1. anatase TiO$_{2}$ (101) (bulk I41/amd, free-standing slab, 6 cation layers), 2×1 lateral cell (39 Å²), no adsorbates, 2 substitutional Sc at Ti sites and 1 V_O, dopants in the subsurface cation layer: r2SCAN+rVV10 (remark: not checked against measurements) mean effective coordination number (ECoN) of Sc 5.45, average Sc bond length 2.047 angstrom, ⟨q$_{Bader}$⟩ of Sc 2.09 e, d$_{min}$(Sc–Sc) 3.06 angstrom, distance from the O vacancy to the nearest Sc atom 1.90 angstrom, mean per-bond change in bond vector at large distances from the dopants 0.03 angstrom